Calculated properties

[PBE+D2] ordered Si0.5Ge2.5N4 (Pm, monoclinic), -0.75% uniaxial strain along [001]: calculated band gap = 2.6 eV
[PBEsol] cubic lithium bismuthide: calculated band gap = 0.4 eV [measured: band gap 0.7 eV (thermal gap)]
[PBEsol] Hf2N2O (Cc, monoclinic): calculated band gap = 2.3 eV
[PW91+SOC] Sc2InN3 (P-3m1, trigonal), +3% biaxial strain in the (0001) plane: calculated band gap = 1.1 eV
[LDA] NbMoS4 (P-3m1, trigonal): calculated band gap = 0.0 eV
[PBEsol0] KAuS (Cmcm, orthorhombic), -0.8% uniaxial strain along [001]: calculated band gap = 3.3 eV
[PBE0] Sc4In3YN8 (Pm, monoclinic): calculated band gap = 2.8 eV
[HSE06] ordered Ba0.5Sr0.5Al4 (C2/m, monoclinic): calculated band gap = 0.0 eV